Amm2 BaTiO3(100)/F-43m InP(100), fit 2
functional: r2SCAN+rVV10 with HSE06 band edges
valence band offset ΔEv (positive if lower in InP): -2.07 eV
conduction band offset ΔEc (positive if lower in InP): 0.0663 eV

R-3 ZnTiO3(0001) on R-3m Sb2Te2Se(0001)
functional: r2SCAN+rVV10 with HSE06 band edges
valence band offset ΔEv (positive if lower in Sb2Te2Se): -1.36 eV
conduction band offset ΔEc (positive if lower in Sb2Te2Se): 3.19 eV

P4/nmm BiOCl(001)/P42/mnm SnO2(100)
functional: r2SCAN+rVV10 with HSE06 band edges
valence band offset ΔEv (positive if lower in SnO2): 0.787 eV
conduction band offset ΔEc (positive if lower in SnO2): 1.30 eV

R-3c Ga2O3(01-12)/R-3 ZnSnF6(01-12)
functional: r2SCAN+rVV10 with HSE06 band edges
valence band offset ΔEv (positive if lower in ZnSnF6): 1.62 eV
conduction band offset ΔEc (positive if lower in ZnSnF6): -0.0753 eV

P42/mnm TiO2(100)/P42/mnm MgF2(100), fit 2
functional: r2SCAN+rVV10 with HSE06 band edges
valence band offset ΔEv (positive if lower in MgF2): 2.84 eV
conduction band offset ΔEc (positive if lower in MgF2): -3.42 eV

F-43m TmNiSb(110) on F-43m GaAs(110)
functional: r2SCAN+rVV10 with HSE06 band edges
remark: 4f levels left out
valence band offset ΔEv (positive if lower in GaAs): 0.289 eV
conduction band offset ΔEc (positive if lower in GaAs): -0.634 eV

P-4m2 InGaSb2(001) [zincblende (100)]/Cmce Ba2PdF6(100)
functional: r2SCAN+rVV10 with HSE06 band edges
valence band offset ΔEv (positive if lower in Ba2PdF6): 3.05 eV
conduction band offset ΔEc (positive if lower in Ba2PdF6): -0.863 eV

P-6c2 BaTiSi3O9(0001)/F-43m GaAs(111)B
functional: r2SCAN+rVV10 with HSE06 band edges
valence band offset ΔEv (positive if lower in GaAs): -3.11 eV
conduction band offset ΔEc (positive if lower in GaAs): 0.655 eV

Fd-3m MgRh2O4(100)/P4/nmm BaHfN2(001)
functional: r2SCAN+rVV10 with HSE06 band edges
valence band offset ΔEv (positive if lower in BaHfN2): -0.953 eV
conduction band offset ΔEc (positive if lower in BaHfN2): 0.0222 eV

P-31m SrSb2O6(11-20) on P21/m ZrSe3(001)
functional: r2SCAN+rVV10 with HSE06 band edges
valence band offset ΔEv (positive if lower in ZrSe3): -2.54 eV
conduction band offset ΔEc (positive if lower in ZrSe3): 1.37 eV

P-3m1 Pr2O3(01-11)/Fd-3m Ge(111), fit 2
functional: r2SCAN+rVV10 with HSE06 band edges
remark: 4f levels left out
valence band offset ΔEv (positive if lower in Ge): -3.46 eV
conduction band offset ΔEc (positive if lower in Ge): 1.06 eV

P-4m2 HgCdTe2(100) [zincblende (110)]/Fm-3m CaF2(110)
functional: r2SCAN+rVV10 with HSE06 band edges
valence band offset ΔEv (positive if lower in CaF2): 4.97 eV
conduction band offset ΔEc (positive if lower in CaF2): -4.09 eV

P63/mmc K3Bi(10-10)/Pna21 ZnCl2(100)
functional: r2SCAN+rVV10 with HSE06 band edges
valence band offset ΔEv (positive if lower in ZnCl2): 4.62 eV
conduction band offset ΔEc (positive if lower in ZnCl2): -0.774 eV

Fm-3m GeTe(100) on P63/mmc Li3P(0001), fit 4
functional: r2SCAN+rVV10 with HSE06 band edges
valence band offset ΔEv (positive if lower in Li3P): 0.308 eV
conduction band offset ΔEc (positive if lower in Li3P): -0.695 eV

P-4m2 HgCdTe2(001) [zincblende (100)]/Fm-3m PbPo(100)
functional: r2SCAN+rVV10 with HSE06 band edges
valence band offset ΔEv (positive if lower in PbPo): -0.616 eV
conduction band offset ΔEc (positive if lower in PbPo): -0.325 eV

R-3m Ba3Nb2O8(01-12) on R-3m RbNdSe2(0001)
functional: r2SCAN+rVV10 with HSE06 band edges
remark: 4f levels left out
valence band offset ΔEv (positive if lower in RbNdSe2): -2.53 eV
conduction band offset ΔEc (positive if lower in RbNdSe2): 1.15 eV

Cmc21 Bi2GeO5(110)/Pm-3m TlCl(100), fit 2
functional: r2SCAN+rVV10 with HSE06 band edges
valence band offset ΔEv (positive if lower in TlCl): -1.04 eV
conduction band offset ΔEc (positive if lower in TlCl): 0.228 eV

Fm-3m Cs2SnCl6(111)/R-3m GeSb2Te4(0001)
functional: r2SCAN+rVV10 with HSE06 band edges
valence band offset ΔEv (positive if lower in GeSb2Te4): -3.29 eV
conduction band offset ΔEc (positive if lower in GeSb2Te4): 0.402 eV

P3121 Te(10-10) on P63/mmc MoSe2(0001)
functional: r2SCAN+rVV10 with HSE06 band edges
valence band offset ΔEv (positive if lower in MoSe2): 0.683 eV
conduction band offset ΔEc (positive if lower in MoSe2): -0.307 eV

Cmcm Ta3N5(110)/P63mc AlN(11-20)
functional: r2SCAN+rVV10 with HSE06 band edges
valence band offset ΔEv (positive if lower in AlN): 0.472 eV
conduction band offset ΔEc (positive if lower in AlN): -2.94 eV

I41/a CaMoO4(101) on Fd-3m Si(111), fit 4
functional: r2SCAN+rVV10 with HSE06 band edges
valence band offset ΔEv (positive if lower in Si): -4.02 eV
conduction band offset ΔEc (positive if lower in Si): -0.317 eV

Ibam SiSe2(010)/I-42d CuInSe2(110), fit 2
functional: r2SCAN+rVV10 with HSE06 band edges
valence band offset ΔEv (positive if lower in CuInSe2): -1.15 eV
conduction band offset ΔEc (positive if lower in CuInSe2): 0.761 eV

R-3m RbSmO2(10-14)/F-43m GaAs(111)A, fit 2
functional: r2SCAN+rVV10 with HSE06 band edges
remark: 4f levels left out
valence band offset ΔEv (positive if lower in GaAs): -3.14 eV
conduction band offset ΔEc (positive if lower in GaAs): 0.440 eV

I4/mcm Ba3TiS5(001)/Pca21 PtGeSe(010)
functional: r2SCAN+rVV10 with HSE06 band edges
valence band offset ΔEv (positive if lower in PtGeSe): -0.0680 eV
conduction band offset ΔEc (positive if lower in PtGeSe): 1.24 eV

Pn-3m Cu2O(111) on R-3m RbSmO2(0001)
functional: r2SCAN+rVV10 with HSE06 band edges
remark: 4f levels left out
valence band offset ΔEv (positive if lower in RbSmO2): -0.662 eV
conduction band offset ΔEc (positive if lower in RbSmO2): -3.59 eV

P63/mmc CuAlO2(10-10) on P-4m2 Si3Ge(110) [diamond structure (100)], fit 2
functional: r2SCAN+rVV10 with HSE06 band edges
valence band offset ΔEv (positive if lower in Si3Ge): -1.29 eV
conduction band offset ΔEc (positive if lower in Si3Ge): 1.39 eV

P42/mmc PtS(112) on R-3c InF3(10-14)
functional: r2SCAN+rVV10 with HSE06 band edges
valence band offset ΔEv (positive if lower in InF3): 4.50 eV
conduction band offset ΔEc (positive if lower in InF3): -0.371 eV

P-3m1 MgAl2C2(0001)/P-3m1 HfS2(0001)
functional: r2SCAN+rVV10 with HSE06 band edges
valence band offset ΔEv (positive if lower in HfS2): 1.63 eV
conduction band offset ΔEc (positive if lower in HfS2): 2.31 eV

P21/c Ca3WO6(10-1)/F-43m CdS(110)
functional: r2SCAN+rVV10 with HSE06 band edges
valence band offset ΔEv (positive if lower in CdS): -1.36 eV
conduction band offset ΔEc (positive if lower in CdS): 1.15 eV

P63/mmc GaS(0001) on P42/ncm AuI(001)
functional: r2SCAN+rVV10 with HSE06 band edges
valence band offset ΔEv (positive if lower in AuI): -0.866 eV
conduction band offset ΔEc (positive if lower in AuI): -0.690 eV

I4/mmm Sm2O2Te(101)/Pnma SrZnO2(100)
functional: r2SCAN+rVV10 with HSE06 band edges
remark: 4f levels left out
valence band offset ΔEv (positive if lower in SrZnO2): 1.73 eV
conduction band offset ΔEc (positive if lower in SrZnO2): -0.0995 eV

Pnma Sr2Ge(001)/P21/c TaON(100)
functional: r2SCAN+rVV10 with HSE06 band edges
valence band offset ΔEv (positive if lower in TaON): 2.50 eV
conduction band offset ΔEc (positive if lower in TaON): 0.203 eV